Calculated properties

According to r²SCAN+rVV10, HfN4Zr4(001) surface (I4/m, No. 87) has a surface energy of 1.8 J/m2.